Computed values

With r2SCAN, we obtain for Ca3LaRh2 in C2/m a plasma energy of 2.02 eV, a root-mean-square Fermi velocity of 2.77 ×10⁵ m/s, a resistivity–mean free path product (ρλ) of 36.4 ×10⁻¹⁶ Ω m², a lowest plasma frequency ωp of 1.68 eV, a Drude plasma energy (maximum over directions) of 2.23 eV and a product of resistivity and electron mean free path along the most favourable axis of 30.9 ×10⁻¹⁶ Ω m².

Calculations on LaRhSi3 in I4mm, No. 107 with r2SCAN yield a plasma energy of 4.20 eV, a root-mean-square Fermi velocity of 5.79 ×10⁵ m/s, a resistivity–mean free path product (ρλ) of 17.2 ×10⁻¹⁶ Ω m², a lowest plasma frequency ωp of 3.96 eV, a Drude plasma energy (maximum over directions) of 4.32 eV and a product of resistivity and electron mean free path along the most favourable axis of 16.7 ×10⁻¹⁶ Ω m².